Simulation summary

When Zn(Pd) in Rh2Pd in P-3m1, trigonal (sublattice concentration 1/9) is calculated with MACE-MPA-0 (machine-learned potential), the substitution energy is -1.07 eV. We ran TM on Hg(Cu) (site 1 of 2) in Cu2InAlS3Se in P1, triclinic (sublattice concentration 1/8) (remark: doubtful: it includes the strain energy of another functional's geometry) and found that its substitution energy is 1.45 eV. When Mn(Zn) (site 1 of 2) in monoclinic zinc diarsenide (sublattice concentration 1/8) is calculated with r²SCAN+rVV10, the substitution energy is 0.27 eV. We ran HSE06 on Ge substituting for Au in Au in Fm-3m (1 in 27) (remark: doubtful) and found that its substitution energy is 0.24 eV. When Sb(Sn) (site 4 of 4) in Sn4S6SeTe in P3m1, trigonal (sublattice concentration 1/16) is calculated with PET-OMAD-S (machine-learned potential) (remark: doubtful: it includes the strain energy of another functional's geometry), the substitution energy is 0.90 eV. When As(S) (site 8 of 8) in Hf2ZrTiS8 in P1, triclinic (sublattice concentration 1/16) is calculated with r²SCAN+D3(BJ) (remark: doubtful), the substitution energy is 2.96 eV. When Ir substituting for Co in TaRuCoAl in F-43m (1 in 8) is calculated with PET-OMat-S (machine-learned potential), the substitution energy is -0.64 eV. We ran PET-OMAD-S+D3(BJ) (machine-learned potential) on Ga substituting for Zn in Cu2ZnSiSTe3 in Cm (1 in 4) and found that its substitution energy is 0.59 eV. We ran WC on Bi(S) (site 2 of 3) in Cd3Zn4S3Te4 in R3m, rhombohedral (sublattice concentration 1/9) (remark: doubtful: it includes the strain energy of another functional's geometry) and found that its substitution energy is 2.67 eV. When Zr(Sr) in SrCaGe in P31m, trigonal (sublattice concentration 1/9) is calculated with r2SCAN, the substitution energy is 1.70 eV. We ran r²SCAN+rVV10 on Pb substituting for Ga (site 4 of 4) in Ga6AsSb5 in R3 (1 in 12) and found that its substitution energy is 1.40 eV. We ran PET-MAD-S 1.6 (machine-learned potential) on Na(Ca) (14-fold site) in Ca2PdAu3In2 in P3m1, trigonal (sublattice concentration 1/8) and found that its substitution energy is 1.46 eV. We ran optPBE-vdW on Zn(Mg) (site 1 of 2) in SrMg2Rh in R3m, rhombohedral (sublattice concentration 1/16) and found that its substitution energy is -0.35 eV. When Zr(Hf) in HfTi4N5 in I4/mmm, tetragonal (sublattice concentration 1/5) is calculated with r²SCAN+SOC (remark: doubtful: it includes the strain energy of another functional's geometry), the substitution energy is 0.14 eV. When Ag(Co) in VCo3 in Pm-3m, cubic (sublattice concentration 1/24) is calculated with r2SCAN, the substitution energy is 2.01 eV. We ran SevenNet-l3i5 (machine-learned potential) on Li(Mg) (site 3 of 3) in Mg5Y3 in Cmmm, orthorhombic (sublattice concentration 1/20) and found that its substitution energy is 0.45 eV.